olivine-type SnMg₂S₄ / r²SCAN / one-dimensional r.m.s. amplitude of vibration of magnesium atoms at 0 K 0.062 Å / one-dimensional r.m.s. amplitude of vibration of tin atoms at 0 K 0.038 Å / one-dimensional r.m.s. amplitude of vibration of sulfur atoms at 0 K 0.053 Å
hexagonal LuCsS₂ in P6₃/mmc / r²SCAN+rVV10 / one-dimensional r.m.s. amplitude of vibration of cesium atoms at 0 K 0.044 Å / one-dimensional r.m.s. amplitude of vibration of lutetium atoms at 0 K 0.034 Å / one-dimensional r.m.s. amplitude of vibration of sulfur atoms at 0 K 0.051 Å
BiSc2RuO8 in Cmmm / r²SCAN / one-dimensional r.m.s. amplitude of vibration of bismuth atoms at 0 K 0.028 Å / one-dimensional r.m.s. amplitude of vibration of scandium atoms at 0 K 0.041 Å / one-dimensional r.m.s. amplitude of vibration of ruthenium atoms at 0 K 0.029 Å / one-dimensional r.m.s. amplitude of vibration of oxygen atoms at 0 K 0.056 Å
hexagonal Nb₃SnS₆ in P6₃/mcm / r²SCAN / one-dimensional r.m.s. amplitude of vibration of tin atoms at 0 K 0.046 Å / one-dimensional r.m.s. amplitude of vibration of niobium atoms at 0 K 0.034 Å / one-dimensional r.m.s. amplitude of vibration of sulfur atoms at 0 K 0.046 Å
Ag2ZnSnS4 in I-42m / r²SCAN / one-dimensional r.m.s. amplitude of vibration of silver atoms at 0 K 0.057 Å / one-dimensional r.m.s. amplitude of vibration of zinc atoms at 0 K 0.050 Å / one-dimensional r.m.s. amplitude of vibration of tin atoms at 0 K 0.040 Å / one-dimensional r.m.s. amplitude of vibration of sulfur atoms at 0 K 0.054 Å
trigonal BaB₁₂H₁₂ in P31c / r²SCAN / one-dimensional r.m.s. amplitude of vibration of barium atoms at 0 K 0.043 Å / one-dimensional r.m.s. amplitude of vibration of boron atoms at 0 K 0.064 Å / one-dimensional r.m.s. amplitude of vibration of hydrogen atoms at 0 K 0.136 Å
monoclinic C₇H₇CoNO₆ in C2/c / r²SCAN+rVV10 / one-dimensional r.m.s. amplitude of vibration of nitrogen atoms at 0 K 0.059 Å / one-dimensional r.m.s. amplitude of vibration of hydrogen atoms at 0 K 0.134 Å / one-dimensional r.m.s. amplitude of vibration of cobalt atoms at 0 K 0.046 Å / one-dimensional r.m.s. amplitude of vibration of carbon atoms at 0 K 0.060 Å / one-dimensional r.m.s. amplitude of vibration of oxygen atoms at 0 K 0.071 Å
PbCuP2O7 in P21/c / r²SCAN / one-dimensional r.m.s. amplitude of vibration of lead atoms at 0 K 0.037 Å / one-dimensional r.m.s. amplitude of vibration of copper atoms at 0 K 0.042 Å / one-dimensional r.m.s. amplitude of vibration of phosphorus atoms at 0 K 0.041 Å / one-dimensional r.m.s. amplitude of vibration of oxygen atoms at 0 K 0.060 Å
Tl6SeI4 in P4/mnc / r²SCAN+rVV10 / one-dimensional r.m.s. amplitude of vibration of thallium atoms at 0 K 0.048 Å / one-dimensional r.m.s. amplitude of vibration of selenium atoms at 0 K 0.049 Å / one-dimensional r.m.s. amplitude of vibration of iodine atoms at 0 K 0.051 Å
monoclinic BaCO3 in P21/m / r²SCAN / one-dimensional r.m.s. amplitude of vibration of barium atoms at 0 K 0.038 Å / one-dimensional r.m.s. amplitude of vibration of carbon atoms at 0 K 0.055 Å / one-dimensional r.m.s. amplitude of vibration of oxygen atoms at 0 K 0.069 Å
rhombohedral ScBiS₃ in R3c / r²SCAN / one-dimensional r.m.s. amplitude of vibration of bismuth atoms at 0 K 0.038 Å / one-dimensional r.m.s. amplitude of vibration of scandium atoms at 0 K 0.048 Å / one-dimensional r.m.s. amplitude of vibration of sulfur atoms at 0 K 0.055 Å
TiAsTe in Immm / r²SCAN / one-dimensional r.m.s. amplitude of vibration of titanium atoms at 0 K 0.041 Å / one-dimensional r.m.s. amplitude of vibration of arsenic atoms at 0 K 0.039 Å / one-dimensional r.m.s. amplitude of vibration of tellurium atoms at 0 K 0.034 Å
trigonal ZnMgO₂ in P3m1 / r²SCAN / one-dimensional r.m.s. amplitude of vibration of magnesium atoms at 0 K 0.051 Å / one-dimensional r.m.s. amplitude of vibration of zinc atoms at 0 K 0.043 Å / one-dimensional r.m.s. amplitude of vibration of oxygen atoms at 0 K 0.055 Å
Zn2GaSbO6 in R3 / r²SCAN / one-dimensional r.m.s. amplitude of vibration of zinc atoms at 0 K 0.042 Å / one-dimensional r.m.s. amplitude of vibration of gallium atoms at 0 K 0.036 Å / one-dimensional r.m.s. amplitude of vibration of antimony atoms at 0 K 0.028 Å / one-dimensional r.m.s. amplitude of vibration of oxygen atoms at 0 K 0.053 Å
orthorhombic EuRbSiS₄ in P2₁2₁2₁ / r²SCAN+rVV10 / one-dimensional r.m.s. amplitude of vibration of rubidium atoms at 0 K 0.058 Å / one-dimensional r.m.s. amplitude of vibration of europium atoms at 0 K 0.039 Å / one-dimensional r.m.s. amplitude of vibration of silicon atoms at 0 K 0.050 Å / one-dimensional r.m.s. amplitude of vibration of sulfur atoms at 0 K 0.057 Å
Cu2HgGeTeSe3 in Cm / r²SCAN+rVV10 / one-dimensional r.m.s. amplitude of vibration of copper atoms at 0 K 0.054 Å / one-dimensional r.m.s. amplitude of vibration of mercury atoms at 0 K 0.045 Å / one-dimensional r.m.s. amplitude of vibration of germanium atoms at 0 K 0.042 Å / one-dimensional r.m.s. amplitude of vibration of tellurium atoms at 0 K 0.040 Å / one-dimensional r.m.s. amplitude of vibration of selenium atoms at 0 K 0.044 Å